{"formula": "ReTe₃", "sg": "Im3̄, cubic", "case": "(310) facet", "xc": "r2SCAN+rVV10", "remark": "perhaps lowered by a distortion", "E_surf [J/m²]": 0.57}
{"formula": "Sr3Y8CuF32", "sg": "P1", "xc": "r2SCAN0", "theoretical bandgap [eV]": 6.66}
{"formula": "K2Zn2Al7P9", "sg": "Imm2", "xc": "hybrid DFT (HSE06)", "theoretical bandgap [eV]": 1.54}
{"formula": "Zr₈N₉", "sg": "P3̄m1, trigonal", "xc": "DFT (r2SCAN)", "formation energy per atom [eV per atom]": -1.83}
{"formula": "GeTa₂O₆", "sg": "Cc, monoclinic", "xc": "DFT (r2SCAN)", "cell volume per atom [Å³/atom]": 12.8}
{"formula": "ZnBe₃Se₄", "sg": "Pmn2₁, orthorhombic", "case": "carriers: holes", "xc": "HSE06 with spin-orbit coupling where it matters, averaged at 300 K, over all directions", "HSE06 mean hole effective mass mh* [m₀]": 0.63}
{"formula": "Pt₄CuBe₂", "sg": "I4/mmm, tetragonal", "case": "(103) facet", "xc": "DFT (r2SCAN)", "E_surf [J/m²]": 1.98}
{"formula": "NaSrBO3", "sg": "P21/c", "xc": "DFT (r2SCAN)", "B0 [GPa]": 81}
{"formula": "Li₁₀Mg₉Ta₄O₂₄", "sg": "P1, triclinic", "case": "pair: Li Mg", "xc": "PET-MAD, in a cluster expansion on structures that the potential relaxed and DFT didn't", "ordering energy ΔE_ord (CE trained on ML potential energies) [meV/atom]": 20}
{"formula": "In6As2Se5S", "sg": "Cm", "xc": "r2SCAN+rVV10", "ρ [g/cm^3]": 5.34, "energy relative to the most stable decomposition products [meV/atom]": 9, "energy of cohesion [eV per atom]": 3.34}
{"formula": "Mg₃WO₆", "sg": "R3̄, rhombohedral", "case": "interstitial Cl atom", "xc": "the study of a defect (r2SCAN, against HSE06's band edges)", "defect formation energy (DFE) with EF at the center of the band gap, under defect-favoring growth conditions [eV]": 5.03, "Cl_i formation energy (EF at midgap, elemental Cl reference) [eV]": 3.83}
{"formula": "LiGdSiO₄", "sg": "P4₁22, tetragonal", "xc": "hybrid DFT (HSE06)", "theoretical smallest direct band-gap energy Eg,dir [eV]": 5.03}
{"formula": "Mg₃Se₂S", "sg": "I4̄m2, tetragonal", "case": "neutral Mg vacancy, under magnesium-rich conditions", "xc": "r2SCAN+rVV10", "formation enthalpy [eV]": 5.77}
{"formula": "Rb₂ZnH₄", "sg": "Pnma, orthorhombic", "xc": "DFT (r2SCAN)", "magnetic moment [Bohr magnetons per atom]": 0.00}
{"formula": "Ca₃Zn₂As₂Se₂", "sg": "R3̄m, rhombohedral", "xc": "hybrid DFT (HSE06)", "theoretical smallest direct band-gap energy Eg,dir [eV]": 1.67, "theoretical band gap with SOC [eV]": 1.56}
{"formula": "K2Sc6Te9", "sg": "P-62m", "xc": "r2SCAN+rVV10", "ρ [g/cm^3]": 4.69, "energy relative to the most stable decomposition products [meV/atom]": 26, "energy of cohesion [eV per atom]": 4.36, "electronic density of states at the Fermi level N(EF) [per eV per atom]": 0.40}
{"formula": "MoGaAl", "sg": "Cmcm, orthorhombic", "case": "(010) facet", "xc": "the study of adsorption in HSE06+D4 (starting from r2SCAN+rVV10's structures)", "ΔE_H* (HSE06+D4) [eV]": -0.39}
{"formula": "TlAl₃V₄O₁₆", "sg": "R3̄, rhombohedral", "xc": "hybrid DFT (HSE06)", "theoretical smallest direct band-gap energy Eg,dir [eV]": 3.71, "theoretical band gap with SOC [eV]": 3.69}
{"formula": "OsSbS", "sg": "Pbca, orthorhombic", "xc": "r2SCAN+rVV10", "G-modulus [GPa]": 115, "elastic modulus (E) [GPa]": 281}
{"formula": "Sn6SiO8", "sg": "F-43m", "xc": "hybrid DFT (HSE06)", "theoretical bandgap [eV]": 2.20}
{"formula": "Ca₂MgCrO₆", "sg": "P2₁/c, monoclinic", "xc": "r2SCAN+U", "formation energy per atom [eV per atom]": -2.59}
{"formula": "Ag₂CdGeTe₂Se₂", "sg": "C2, monoclinic", "xc": "hybrid DFT (HSE06)", "theoretical smallest direct band-gap energy Eg,dir [eV]": 0.79, "theoretical band gap with SOC [eV]": 0.63}
{"formula": "Bi8InSe12", "sg": "P-3m1", "xc": "r2SCAN+rVV10", "cell volume per atom [Å³/atom]": 30.0}
{"formula": "HoWO₄Br", "sg": "P1̄, triclinic", "xc": "the study of doping limits (r2SCAN, against HSE06's band edges)", "p-type dopability limit above the valence band edge [eV]": 0.32}